crystal	space group	case	theory	remark	formation energy [eV/atom]	expt.
hexagonal Ta2VN3	#174	-	PW91	-	-1.1	-
tetragonal ordered AlP0.5Sb0.5	#115	-	PBE+rVV10L	doubtful: it includes the strain energy of another functional's geometry	-0.3	-
monoclinic Ga2Al3N2As3	#8	-	PBE	-	-0.4	-
tetragonal copper indium oxide	#99	-	r²SCAN	doubtful: it includes the strain energy of another functional's geometry	-0.8	-
HfW2TiO8	Cmm2	-	PBE	-	-2.5	-
cubic KBiHfTiO6	#216	-	r²SCAN	-	-2.7	-
orthorhombic PbAl2HfO6	#44	-	PW91	doubtful: it includes the strain energy of another functional's geometry	-2.7	-
tetragonal CdCr3Ni8O16	#115	-	PBE+U	-	-1.4	-
MgCd2ZnSe4	Imm2	-	PBE+D3(BJ)	-	-0.7	-
trigonal ordered Na0.5Li2.5P	#156	-	LDA	-	-0.7	-
AuCu3	P-6m2	-	WC	-	0.1	AuCu3 (L12, Pm-3m): formation enthalpy = -26.8 kJ/mol
B1 caesium bromide	-	-	r²SCAN	-	-2.1	CsBr (Pm-3m): formation enthalpy = -405.8 kJ/mol (298 K)
tetragonal YSiGeTaO8	#119	-	r²SCAN	-	-2.9	-
trigonal In5BN6	#156	-	PBEsol	-	0.1	-
beta-quartz germanium oxide	-	-	r²SCAN	doubtful: it includes the strain energy of another functional's geometry	-1.7	GeO2 (phase not stated): formation enthalpy = -580 kJ/mol (298 K)
rhombohedral K2Mg3Ga3	#160	-	r²SCAN	doubtful: it includes the strain energy of another functional's geometry	0.2	-
trigonal MoSi4C5	#156	-	PBE	doubtful: it includes the strain energy of another functional's geometry	0.0	-
orthorhombic Mn7FeNi8	#69	-	r2SCAN+rVV10	doubtful: it includes the strain energy of another functional's geometry	-0.3	-
trigonal ordered Hg0.25Zn0.75S0.75Se0.25	#156	-	PBEsol	-	-0.6	-
SbNiO3	R-3c	-	revPBE	-	-0.7	-
rhombohedral B5P3As2	#160	-	r²SCAN	-	-0.3	-
AlN	P-6m2	started as P-6m2	PBE	doubtful: it includes the strain energy of another functional's geometry	-0.9	AlN (P63mc): formation enthalpy = -318 kJ/mol (298.15 K)
cubic ordered Nb0.75Ta0.25N	#221	-	PBEsol	doubtful: it includes the strain energy of another functional's geometry	-1.2	-
tetragonal ordered GaP0.2As0.8	#119	-	PBE	-	-0.4	-
rhombohedral MnRu4	#166	-	MACE-MPA-0 (machine-learned potential)	-	0.1	-
tetragonal NaCuZnTe2	#115	-	PET-OMat-S (machine-learned potential)	-	-0.3	-
TaRuSe4	P21/c	-	MACE-MPA-0 (machine-learned potential)	-	-0.4	-
hexagonal PdCoNi	#187	-	PBE	-	0.1	-
tetragonal TaPtSi2	#123	-	PET-OMAD-S (machine-learned potential)	-	-0.5	-
Mg4Zn4S5Se3	R3m	-	PBEsol	-	-1.0	-
rhombohedral PtNiSi4	#166	-	PBE	-	-0.3	-
TiSiC2	P3m1	-	rSCAN	doubtful: it includes the strain energy of another functional's geometry	-0.3	-